Compound, Space group, Functional, Formation energy [eV per atom]
Sb2O2BrI, P4mm, PBE+D3, -1.1